Q: What does WC give for MnCoSn$_{2}$ (Fm$\bar{3}$m, No. 225) (under biaxial strain of -0.8% in the (111) plane) (remark: not the ground state)?
A: The net magnetic moment μ is 0.74 μB/atom.

Q: What does rev-vdW-DF2 give for ordered MnSe$_{0.5}$Te$_{0.5}$ (P$\bar{6}$m2, No. 187) (under biaxial strain of -1.6% in the (0001) plane)?
A: The net magnetic moment μ is 0.00 μB/atom.

Task: estimate the PBE result for ordered K$_{0.5}$Na$_{0.5}$Fe$_{2}$As$_{2}$ (Cmmm, No. 65) (ferromagnetic configuration).
Answer: net magnetic moment μ 0.32 μB/atom

Q: What does r2SCAN give for Sr$_{2}$RuNbO$_{6}$ (P4/mmm, No. 123) (+2% uniaxial deformation along [001])?
A: The net magnetic moment μ is 0.10 μB/atom.

Q: What does PBEsol give for Nb3Mn3YGe6 (P6mm)?
A: The net magnetic moment μ is 0.45 μB/atom.

Task: estimate the PBE result for Fe$_{3}$Co$_{4}$Ni$_{5}$ (Pmm2, No. 25) ([001]–[010] shear strain: +5.4%).
Answer: net magnetic moment μ 1.45 μB/atom

Task: estimate the PBE result for antiperovskite Fe$_{3}$ZnC (+1.6% (001) biaxial strain, out-of-plane dimension fixed).
Answer: net magnetic moment μ 0.83 μB/atom

Task: estimate the PBEsol result for BaFe$_{2}$S$_{4}$ (P6$_{3}$22, No. 182) (+1% uniaxial deformation along [11$\bar{2}$0]).
Answer: net magnetic moment μ 0.00 μB/atom

Q: What does r2SCAN give for ScMnCo (Imma) (+3.38% shear strain between [010] and [001]) (remark: not the ground state)?
A: The net magnetic moment μ is 0.82 μB/atom.

Q: What does r2SCAN give for Li4Nb3Mn3Te2O16 (Cm) (-1.2% uniaxial strain along [010]) (remark: not the ground state)?
A: The net magnetic moment μ is 0.52 μB/atom.

Q: What does HSE06 give for a two-dimensional crystal of VSn$_{2}$S$_{6}$ (under an in-plane biaxial strain of +2%)?
A: The net magnetic moment μ is 0.11 μB/atom.

Q: What does r2SCAN give for a sheet of CrSe2 (+1% uniaxial strain in its plane, at right angles to a shortest lattice vector)?
A: The net magnetic moment μ is 0.78 μB/atom.